## MgHf2ZrRh4 (R-3m)
r²SCAN results
plasma frequency ω_p: 4.78 eV
RMS Fermi velocity: 4.47 ×10⁵ m/s
λ × ρ_0: 10.3 ×10⁻¹⁶ Ω m²
ħω_p,min: 4.67 eV
plasma frequency along the direction where it is highest: 4.83 eV
ρλ product along the best axis: 10.3 ×10⁻¹⁶ Ω m²

## HgCeLaO2 (I4mm, #107)
r²SCAN results
plasma frequency ω_p: 3.08 eV
RMS Fermi velocity: 4.22 ×10⁵ m/s
λ × ρ_0: 25.0 ×10⁻¹⁶ Ω m²
ħω_p,min: 1.68 eV
plasma frequency along the direction where it is highest: 3.58 eV
ρλ product along the best axis: 19.1 ×10⁻¹⁶ Ω m²

## YbNaP2S6 (P-1, #2)
r2SCAN+rVV10 results
plasma frequency ω_p: 0.84 eV
RMS Fermi velocity: 0.95 ×10⁵ m/s
λ × ρ_0: 150 ×10⁻¹⁶ Ω m²
ħω_p,min: 0.09 eV
plasma frequency along the direction where it is highest: 1.45 eV
ρλ product along the best axis: 56.0 ×10⁻¹⁶ Ω m²

## AlInAg3 (P21/c, #14)
r²SCAN results
plasma frequency ω_p: 6.11 eV
RMS Fermi velocity: 9.33 ×10⁵ m/s
λ × ρ_0: 13.4 ×10⁻¹⁶ Ω m²
ħω_p,min: 5.95 eV
plasma frequency along the direction where it is highest: 6.33 eV
ρλ product along the best axis: 12.3 ×10⁻¹⁶ Ω m²

## Fe2WGa (Fm-3m)
r²SCAN results
plasma frequency ω_p: 3.93 eV
RMS Fermi velocity: 4.40 ×10⁵ m/s
λ × ρ_0: 15.2 ×10⁻¹⁶ Ω m²

## Mn2PaSe6 (C2/m)
r2SCAN+rVV10 results
plasma frequency ω_p: 1.31 eV
RMS Fermi velocity: 1.83 ×10⁵ m/s
λ × ρ_0: 58.0 ×10⁻¹⁶ Ω m²
ħω_p,min: 0.86 eV
plasma frequency along the direction where it is highest: 1.62 eV
ρλ product along the best axis: 47.0 ×10⁻¹⁶ Ω m²

## Zr2HfN (Immm, #71)
r²SCAN results
plasma frequency ω_p: 3.69 eV
RMS Fermi velocity: 4.58 ×10⁵ m/s
λ × ρ_0: 17.2 ×10⁻¹⁶ Ω m²
ħω_p,min: 2.74 eV
plasma frequency along the direction where it is highest: 4.95 eV
ρλ product along the best axis: 9.91 ×10⁻¹⁶ Ω m²

## SnPd2Tm (Fm-3m, #225)
r²SCAN results
plasma frequency ω_p: 4.76 eV
RMS Fermi velocity: 6.21 ×10⁵ m/s
λ × ρ_0: 14.0 ×10⁻¹⁶ Ω m²

## PtMn2BiO8 (Cmmm, #65)
r2SCAN+U results
plasma frequency ω_p: 2.02 eV
RMS Fermi velocity: 4.34 ×10⁵ m/s
λ × ρ_0: 54.6 ×10⁻¹⁶ Ω m²
ħω_p,min: 1.52 eV
plasma frequency along the direction where it is highest: 2.30 eV
ρλ product along the best axis: 39.7 ×10⁻¹⁶ Ω m²

## Co2Nd2SiC (Immm, #71)
r²SCAN results
plasma frequency ω_p: 1.80 eV
RMS Fermi velocity: 2.64 ×10⁵ m/s
λ × ρ_0: 44.2 ×10⁻¹⁶ Ω m²
ħω_p,min: 1.37 eV
plasma frequency along the direction where it is highest: 2.36 eV
ρλ product along the best axis: 32.1 ×10⁻¹⁶ Ω m²

## AgPd9Sc2 (P4/mmm, #123)
r²SCAN results
plasma frequency ω_p: 3.91 eV
RMS Fermi velocity: 3.30 ×10⁵ m/s
λ × ρ_0: 12.7 ×10⁻¹⁶ Ω m²
ħω_p,min: 3.40 eV
plasma frequency along the direction where it is highest: 4.14 eV
ρλ product along the best axis: 12.0 ×10⁻¹⁶ Ω m²

## Nb6CS2 (P21/c, #14)
r²SCAN results
plasma frequency ω_p: 2.48 eV
RMS Fermi velocity: 2.83 ×10⁵ m/s
λ × ρ_0: 24.3 ×10⁻¹⁶ Ω m²
ħω_p,min: 2.20 eV
plasma frequency along the direction where it is highest: 2.72 eV
ρλ product along the best axis: 20.6 ×10⁻¹⁶ Ω m²

## AuPd8V2 (C2/m, #12)
r²SCAN results
plasma frequency ω_p: 2.31 eV
RMS Fermi velocity: 2.04 ×10⁵ m/s
λ × ρ_0: 20.9 ×10⁻¹⁶ Ω m²
ħω_p,min: 2.18 eV
plasma frequency along the direction where it is highest: 2.43 eV
ρλ product along the best axis: 19.4 ×10⁻¹⁶ Ω m²

## V2Te3Se (C2/m, #12)
r2SCAN+rVV10 results
plasma frequency ω_p: 2.41 eV
RMS Fermi velocity: 3.41 ×10⁵ m/s
λ × ρ_0: 34.8 ×10⁻¹⁶ Ω m²
ħω_p,min: 1.83 eV
plasma frequency along the direction where it is highest: 3.17 eV
ρλ product along the best axis: 22.3 ×10⁻¹⁶ Ω m²

## klockmannite CuSe (P63/mmc)
r²SCAN results
plasma frequency ω_p: 3.29 eV
RMS Fermi velocity: 5.34 ×10⁵ m/s
λ × ρ_0: 24.6 ×10⁻¹⁶ Ω m²
ħω_p,min: 1.49 eV
plasma frequency along the direction where it is highest: 3.88 eV
ρλ product along the best axis: 17.7 ×10⁻¹⁶ Ω m²

## Pt3IrCo2 (Cmmm, #65)
r²SCAN results
plasma frequency ω_p: 4.60 eV
RMS Fermi velocity: 3.76 ×10⁵ m/s
λ × ρ_0: 10.2 ×10⁻¹⁶ Ω m²
ħω_p,min: 4.12 eV
plasma frequency along the direction where it is highest: 5.13 eV
ρλ product along the best axis: 8.59 ×10⁻¹⁶ Ω m²